Calculated properties

PBE gives hexagonal InAlO₃ (P6₃/mmc) (under 4.5 GPa pressure) an electron effective mass m* of 0.28 mₑ.
PBEsol predicts that tetragonal BaPbSn₂O₆ (P4/mmm) has an electron effective mass m* of 0.22 mₑ.
PBE predicts that rhombohedral LiAuTa₂O₆ (R3) has an electron effective mass m* of 0.92 mₑ.
PBE gives HfWO5 (Pmn21) an electron effective mass m* of 0.76 mₑ.
r²SCAN gives orthorhombic Sc₂TiFeO₆ (Amm2) (remark: doubtful) an electron effective mass m* of 1.61 mₑ.
PBEsol predicts that cubic perovskite BaTiO₃ (+0.5% [110] uniaxial strain) has an electron effective mass m* of 0.57 mₑ. As measured, unstrained BaTiO3 (P4mm) has an electron mass of 6.5 m_e.
r²SCAN predicts that hexagonal AgNaBeF₄ (P6₃) has an electron effective mass m* of 0.63 mₑ.
LDA predicts that tetragonal LiYO₂ has an electron effective mass m* of 0.48 mₑ.
PBE gives monoclinic MgSc₆HfO₁₂ (C2) ((001)-plane biaxial strain: -1.5%) an electron effective mass m* of 0.79 mₑ.
revPBE predicts that monoclinic ScCu₂InO₄ (P2/m) ((001)-plane biaxial strain: +0.5%) has an electron effective mass m* of 0.63 mₑ.
r²SCAN predicts that CdZn2Te3 (C2221) (+2.25% biaxial strain in the (100) plane) has an electron effective mass m* of 0.10 mₑ.
LDA predicts that GeSi2O6 (C2) (+1% biaxial strain in the (100) plane) has an electron effective mass m* of 0.56 mₑ.